According to PBE0-D3(BJ), the gas-phase reaction In(iPr)3 → InH(iPr)2 + propene has a modulus of the imaginary harmonic frequency of the transition structure of 918 1/cm, a TS C-H bond distance (cleaving bond) of 1.654 Å, a TS In-C bond distance (cleaving bond) of 2.402 Å and an In-H distance of the forming bond at the TS of 1.883 Å.

At the rev-vdW-DF2 level, an ordered monolayer of the silanetriol C8H20O3Si (O-H* + R-Si(OH)3 → O-Si(OH)2R* + H2O, R = octyl) on α-cristobalite SiO2(101) with 4.9 single silanols per nm² (remark: this kind of calculation missed its lab check; the silanes aren't cross-linked) shows a packing density with the lower energy per molecule (2.45 vs. 4.9) of 2.45 molecules/nm².

According to transition-state theory on r²SCAN+rVV10, one HF molecule in BPSG with an atomic ratio B:P:Si = 3:2:14 (modeled as Si₂₈B₆P₄O₇₅) (passing through a ring of 8 Si, 2 B and 10 O at one periodic cell's bottleneck, centred 2.28 Å from the nearest atom of the undisturbed structure, closest contact 1.49 Å between H of the gas and O of the glass) (remark: not checked against measurements; the glass is a bond-switching model; for the intact gas, which may also react with the glass; uncertain by an order of magnitude or more; a real film may be far more permeable) has a log10 of that cell's dilute-gas permeability in mol/(m s Pa) at 200 °C of -17.6, a log10 of that cell's dilute-gas permeability in mol/(m s Pa) at 400 °C of -16.9 and a log10 of that cell's dilute-gas permeability in mol/(m s Pa) at 900 °C of -16.2.

According to B2GP-PLYP-D3(BJ)//ωB97X-D3(BJ), TaH₂F₂ → TaH₂F + F (gas phase) (remark: not checked against measurements) has a D_0 of 6.69 eV.

According to HSE06-D3(BJ)//r²SCAN+rVV10, the reaction O-H* + Ru(dmpd)2 → O-Ru(dmpd)* + Hdmpd (Ru(dmpd)2 = bis(2,4-dimethylpentadienyl)ruthenium) on amorphous TiO2 with 4.1 OH per nm² (1.46 nm² cell) (remark: not checked against measurements; one patch of a glass that a learned potential made) has a reaction energy to the adsorbed products, relative to the separated reactants of -1.48 eV, a reaction energy to the fully separated products, referenced to the separated reactants of 0.42 eV and an energy of desorption of the volatile product of 1.89 eV.

At the HSE level, interstitial O in amorphous InGaZnO4 (at a site where it rests at charge 0 as a peroxide ion, with O bonded to Zn at 1.95 Å, Zn at 2.06 Å, and O bonded to Ga at 1.90 Å, In at 2.32 Å, Fermi level at the conduction band minimum, against ½O2) (remark: a learned potential made the glass; not checked against measurements, and a related check on crystals missed; a single hole may be bound too weakly; one site in one model) shows an E_form, charge state -1 of 0.75 eV.

At the r²SCAN ΔSCF on r²SCAN+rVV10 geometries level, a Zn atom (bonded to 2 C, and to N of the surface) of intact adsorbed ZnEt2 on β-Si₃N₄ (0001) with surface densities of 6.0 nm⁻² for NH₂ and 6.0 nm⁻² for NH (coverage = 0.67/nm2) (remark: not checked against measurements) shows a core-level Zn 2p3/2 binding-energy shift (relative to Zn bonded to 2 C in gaseous ZnEt2) of -3.03 eV, an initial-state part of the Zn 2p3/2 shift (relative to Zn bonded to 2 C in gaseous ZnEt2) of -1.88 eV and a final-state (screening) part of the Zn 2p3/2 shift (relative to Zn bonded to 2 C in gaseous ZnEt2) of -1.15 eV.

At the GGA-PBEsol level, t-phase HfO₂ (P42/nmc) with 9.38% Mg (cation-site basis) and 4.69% compensating O vacancies (O-site basis) (no applied stress, one SQS realization with cell contents Hf₂₉Mg₃O₆₁) (remark: the same calculation in r2SCAN+rVV10 missed its lab check; the tetragonal cell is distorted, and is tetragonal only on average; nearer to cubic than to tetragonal) shows an energy relative to the polar orthorhombic Pca2_1 phase of -25.4 meV per formula unit.

According to transition-state theory on r²SCAN+rVV10, the reaction Ti(NMe2)4 → C8H23N4Ti* + H* (by C-H scission; Ti(NMe2)4 = tetrakis(dimethylamido)titanium) at a full inhibitor layer of butanethiol (bound by BuSH → C4H9S* + ½ H2; 5.7 per nm²), less one molecule per cell, on bare Ru(0001) surface (surface cell area 1.57 nm², p = 10 Pa) (remark: not checked against measurements; a product has no bond to the surface, and might desorb; an unconfirmed saddle; assumes that the H is carried off; with estimated vibrations) has a common logarithm of the net per-site reaction rate in s⁻¹ at 150 °C, competition from other reactions ignored of -24.0, a common logarithm of the net per-site reaction rate in s⁻¹ at 250 °C, competition from other reactions ignored of -20.8 and a common logarithm of the net per-site reaction rate in s⁻¹ at 350 °C, competition from other reactions ignored of -18.5.

According to ωB97X-D3(BJ), gaseous CF3CN (name: trifluoroacetonitrile) has a C–F bond length of 1.332 Å, a C–C distance of 1.489 Å and a C–N bond length of 1.145 Å.

According to HSE06//r²SCAN+rVV10, the removal of one surface atom as SiF3(g) on 4H-SiC(0001), with one H on each top Si atom, after adsorbing 6.1 HF per nm² (cell area 0.98 nm²) (remark: not checked against measurements; a rebuilt layer, which a real surface needn't reach; an upper bound; on the hexagonally stacked one of this polytype's two terraces) has an energy of removal at the most favourable site found, using surface ligands where any are needed of 3.06 eV.

At the ωB97X-D3(BJ) level, gaseous Ta(NtBu)Br3⁻ (doublet, anion of: tribromo(tert-butylimido)tantalum) shows a Ta–N separation of 1.767 Å, a shortest center-to-ligand Ta-Br distance of 2.517 Å, a center-to-ligand d_max(Ta–Br) of 2.546 Å, a minimum bond angle θ(Br–Ta–Br) of 92 °, a ∠(Br–Ta–Br)_max of 117 ° and a smallest angle between Ta–Br and Ta–N bonds at the same Ta atom of 108 °.

At the r²SCAN molecular dynamics level, one impact of a neutral 6.8 eV Xe atom on bare Pt(111) (incident at 30° from the normal, on a line that passes 1.24 Å from Pt at the top and 1.32 Å from Pt at the top, slab at 0 K, depths below the host's highest atom, negative above it) (remark: one trajectory, not a mean) shows an E_kin of the slab at 366.9 fs of 1.55 eV.

According to PBEsol ΔSCF on r²SCAN+rVV10 geometries, a Br atom (bonded to H, and to Al of the surface) of intact adsorbed HBr on clean (101̄0) surface of AlN (coverage = 1.08/nm2) (remark: its lab check passed, but had no case like this; at best metastable, as a reacted form is lower) has a BE(Br 3d5/2) relative to E_vac of the surface prior to adsorption (single-line experimental calibration) of 76.69 eV.

According to rev-vdW-DF2//r²SCAN+rVV10, the reaction SiHCl* → SiH* + Cl* (decomposition of an adsorbed fragment; the group's Cl moves to a surface Si atom that is two bonds from its site) bridging the two atoms of one dimer (Si and Si) on clean Si(001)-(2×1) apart from the reaction site (surface supercell of 2.36 nm²) (remark: not checked against measurements) has a reaction energy (ΔE_rxn) of 0.03 eV.

At the optB88-vdW//r²SCAN+rVV10 level, the reaction [C4H9S]* + GaCl3 → Cl* + [C4H9S]GaCl2* at a full inhibitor layer of butanethiol (bound by BuSH → C4H9S* + ½ H2; 5.9 per nm²), less one molecule per cell, on bare Mo(110) surface (supercell area of 1.54 nm²) (remark: not checked against measurements; other bonds change too) shows a reaction energy to the adsorbed products, relative to the separated reactants of -2.82 eV and a reaction energy to the fully separated products, referenced to the separated reactants of 0.45 eV.

At the r²SCAN+rVV10 level, an isolated nickel adatom at an A step on Ni(111) (remark: this method missed its lab check on barriers) shows an upper-terrace diffusion barrier (hopping) of 0.130 eV, a hopping activation energy along the base of the step of 0.495 eV, a step-descent barrier by hopping, from the upper step edge of 0.553 eV, an ES barrier for descent by hopping, E_saddle(step) − E_saddle(terrace) of 0.550 eV, an energy barrier for an adatom at the upper step edge to descend by exchange with a step-edge atom of 0.349 eV and an ES barrier for descent by exchange, E_saddle(step) − E_saddle(terrace) of 0.346 eV.

According to GGA-PBEsol, tetragonal (P42/nmc) Hf0.5Zr0.5O2 with Ga on 18.8% of the cation sites and compensating vacancies on 4.69% of the O sites (stress-free, one quasi-random Hf13Zr13Ga6O61 cell) (remark: the same calculation in r2SCAN+rVV10 missed its lab check; the tetragonal cell is distorted, and is tetragonal only on average) has an energy relative to the polar orthorhombic Pca2_1 phase of -55.2 meV per formula unit.

At the r²SCAN+rVV10//rev-vdW-DF2 level, the reaction SiBr3* → SiBr2* + Br* on Si-terminated tetragonal WSi2(112) (remark: the same calculation in rev-vdW-DF2 missed its lab check; the saddle has no imaginary mode on a rigid slab; the saddle is mainly another motion than the bond's breaking) shows an activation barrier relative to the adsorbed reactant of 0.13 eV.

According to scalar-relativistic PBE0, a free pair of neutral magnesium and yttrium atoms (lowest electronic state found, relative to the separated-atom limit) (remark: not checked against measurements) has an interaction energy at a separation of 0.2 Å of 8857.1 eV, an interaction energy at a separation of 0.25 Å of 5510.7 eV, an interaction energy at a separation of 0.3 Å of 3592.0 eV, an interaction energy at a separation of 0.35 Å of 2455.0 eV, an interaction energy at a separation of 0.4 Å of 1753.1 eV and an interaction energy at a separation of 0.45 Å of 1295.9 eV.

According to rev-vdW-DF2, the step in which adsorbed CH₂CCCHCHCH and adsorbed O react to give adsorbed CH₂CCCHCHC and adsorbed OH on Rh(211) (remark: this method missed its lab check) has an activation energy relative to the separately adsorbed reactants of 1.19 eV.

At the PBE0-D3(BJ)//ωB97X-D3(BJ) level, the gas-phase dissociative ionization e⁻ + InMe(iBu) → InMe + iBu⁺ (rearranged) + 2 e⁻ (remark: not checked against measurements) shows a thermochemical threshold Eth(0 K) of 7.40 eV.

At the PBE0-D3(BJ) level, the gas-phase reaction [Au(iPr-fmd)]2 → 2 Au(iPr-fmd) (iPr-fmd: N,N'-diisopropylformamidinato) (remark: not checked against measurements) shows a ΔH_diss at 298 K of 520.2 kJ/mol and a ΔS of reaction at T = 298 K and p = 1 bar of 255 J/(mol K).

According to ωB97M-V//ωB97X-D3(BJ), the gas-phase reaction HfCpCl3 + Si(OH)(OSiH3)3 → HfCp(OH)Cl2 + SiCl(OSiH3)3 (second reactant: a molecular model of a lone silanol; surface modeled: silica) (remark: not checked against measurements; the saddle lies below the separated products; another of the model's groups binds in the highest saddle, which may lie too low) has an enthalpy of activation at 298 K (singlet pathway, from separated reactants) of 20.3 kJ/mol.

At the HSE06 on r²SCAN geometries level, an O atom (bonded to 3 Ga at 1.86 to 1.92 Å) (the 3rd highest in coupling of 3 such) in amorphous gallium-zinc oxide (2:1 Ga:Zn) (sample 1, generated by quenching, no defect introduced) (remark: such values missed their lab check; a learned potential made the glass) shows a ¹⁷O quadrupolar coupling constant C_Q of 5.35 MHz.

At the r²SCAN level, Ar trapped at a vacancy of Cu in CuAl2 (space group I4/mcm) (Ar next to 11 Al and 3 Cu, one Al atom moved from its own site to a site of Cu) shows a Bader charge on Ar of -0.24 e and an Ar Bader volume of 17.7 Å^3.

According to r²SCAN-D4//ωB97X-D3(BJ), the reactant complex of the gas-phase ligand exchange Ir(acac)(CO)2 + Al(CH3)3 → Ir(CH3)(CO)2 + Al(acac)(CH3)2 (singlet; acac: acetylacetonate) (remark: not checked against measurements) has a H − H(separated reactants) at 298 K of -47.3 kJ/mol.

At the HISS level, P_O in monoclinic HfO₂ (space group P2₁/c, no. 14) (on O bonded to 3 Hf at 2.08 Å on average, magnetization 1 μB per cell at charge 0 and 0 μB per cell at charge -1) (remark: one charge is never the lowest (negative U)) shows a mass-weighted lattice relaxation ΔQ between the 0 and -1 charge states of 2.21 amu^½ Å and a max. atomic displacement, 0/-1 of 0.16 Å.

At the harmonic transition-state theory on optB88-vdW//rev-vdW-DF2 level, the elementary step SiCl₃CH₃* → CH₃* + SiCl₃* on Si-terminated PtSi(011) (b < a < c setting) (remark: the same calculation in rev-vdW-DF2 missed its lab check on barriers) shows a log10(kf/s⁻¹) at 200 °C of -5.9, a log10(kf/s⁻¹) at 300 °C of -2.8, a log10(kf/s⁻¹) at 400 °C of -0.5, a common logarithm of the rate constant of the back reaction in s⁻¹ per site, at 300 °C and unit coverages of -13.2 and a log10 of the reaction probability per gas-surface collision at 300 °C of -14.6.

At the ωB97M-V//ωB97X-D3(BJ) level, the gas-phase dissociative ionization e⁻ + MoO2(acac) → MoO(acac)⁺ + O + 2 e⁻ (acac: acetylacetonato) (remark: not checked against measurements) shows a thermochemical threshold Eth(0 K) of 12.84 eV.

At the ωB97X-D3(BJ) level, gaseous MoO2Cl shows a magnitude of the dipole moment of 2.02 D.

At the RPBE//rev-vdW-DF2 level, CNH* → NH* + C* on the Si-terminated (011) surface of MnP-type RhSi (b < a < c) (remark: the barrier may be too low, as DFT didn't follow the whole path) shows an activation barrier relative to the adsorbed reactant of 2.39 eV.